Computed values

| Crystal | Space group | Case | Functional | Highest long-lived on-site d-electron moment in the paramagnetic (PM) phase [μB] | Largest equal-time local magnetic moment of any d shell [μB] |
|---|---|---|---|---|---|
| ScMnGe | P-62m | (10-10) surface, 5.6 Å film | PBEsol+DMFT | 3.320 | 3.510 |